First-principles data

MnNiSn intermetallic (P6₃/mmc) was studied in MACE-MPA-0 (machine-learned potential) (remark: without LO-TO splitting), where its ω_max(Γ) equals 229 cm^-1.
C2H4O2SSe (Pc) (at 4.5 GPa) was studied in r2SCAN+D3(BJ) (remark: without LO-TO splitting), where its ω_max(Γ) equals 3245 cm^-1.